DFT results

According to r2SCAN+U, MnPtO3 (R-3) has a theoretical bandgap of 1.66 eV. According to DD-r2SCANH with spin-orbit coupling, Cs2Ga2O(AsO4)2 (P-1) has a theoretical bandgap of 7.54 eV.